HfNi4As2, (001) film, about 8 Å thick (on the ordered crystal's own axes), with Pt for the outermost Ni by r2SCAN+rVV10 -> workfunction 5.06 eV